Simulation summary

Crystal	Symmetry	System	Method	Remark	Result
SiC	P63mc	interstitial Na at the double Shockley stacking fault (6,2) on (0001), 4H polytype, Zhdanov numbers counted towards the Si face, charge +1	r²SCAN (VASP)	not checked against measurements; uncertain by about 0.01 eV from the potential step across the fault	segregation energy (on the lowest site in or beside the fault, negative if bound, from the side of the polar fault on which the guest's energy is lower) 1.413 eV
gas-phase reaction [InMeCl2]2 → 2 InMeCl2	-	-	ωB97M(2)//PBE0-D3(BJ)	-	dissociation enthalpy at 298 K 133.5 kJ/mol
ZnInGaO4	R3m, #160	Mg_Zn defect, ordered cell, neutral defect density 1e20 cm⁻³	HSE06 (partly with r²SCAN force constants) + T-matrix and Boltzmann transport	the same calculation in r2SCAN missed its lab check; the real, disordered material conducts heat much less well	mean phonon-defect scattering rate (0.5 THz) 0.0022 ns⁻¹; mean phonon-defect scattering rate (1 THz) 0.037 ns⁻¹; mean phonon-defect scattering rate (1.5 THz) 0.20 ns⁻¹; mean phonon-defect scattering rate (2 THz) 0.68 ns⁻¹; mean phonon-defect scattering rate (3 THz) 8.7 ns⁻¹; mean phonon-defect scattering rate (4 THz) 21 ns⁻¹
zincblende GaP	F-43m, #216	Ge_P defect, in the q = -1 charge state	GGA-PBEsol	-	distance from Ge to Ga (the 4 nearest Ga) 2.38 Å; stretching force constant between Ge and Ga (the 4 nearest Ga) 8.3 eV/Å²